Calculated properties

Si(001)-2x1:H containing one P atom in the subsurface position right below the reaction site, reaction Ge2H6(g) + H* → GeH3* + GeH4(g) (exchange with a surface group; the two bonds swap partners) at a surface Si atom, 2.36 nm² surface cell / r²SCAN+rVV10 / interatomic distance of the newly created Ge-Si bond in the reaction product 2.38 angstrom
2×1-reconstructed Si(001) with all other surface sites terminated by H, reaction GeH3Cl(g) → GeH3* + Cl* (dissociative adsorption) at the two atoms of one dimer (bare Si and bare Si), 2.36 nm² supercell / r²SCAN+rVV10 / Ge–Si interatomic distance for the new bond in the product structure 2.38 angstrom / Cl–Si interatomic distance for the new bond in the product structure 2.08 angstrom